Within HISS, a neutral Si self-interstitial in rhombohedral La2CuSi (R3m, no. 160) (32-atom cell) is found to have a density of states within about 0.4 eV of the Fermi level of 0.522 states/eV per atom. Within r²SCAN, orthorhombic Pd6NiIn5 (Immm, no. 71) is found to have a lattice constant a of 4.293 Å, a lattice constant b of 7.152 Å, a lattice constant c of 13.06 Å, a density of 10.53 g/cm³, a mean distance to the nearest neighbour of 2.742 Å and a shortest distance between two atoms of 2.706 Å. Within r²SCAN, Ba on the La site in orthorhombic LaPd4Al (Cmmm, no. 65) (1 in 6) is found to have a lattice constant a of 5.690 Å, a lattice constant b of 8.757 Å, a lattice constant c of 4.415 Å, a mean distance from the doped site to its 18 nearest neighbours of 3.396 Å and a change in volume per atom of 0.903 %. Within r²SCAN+rVV10, Cr on the vanadium site in cubic VZn7 (Fm-3m, no. 225) (1 in 4) (remark: doubtful: the cells may be in different spin or electronic states, so their differences needn't come from the stated change) is found to have a substitution energy of -0.1 eV.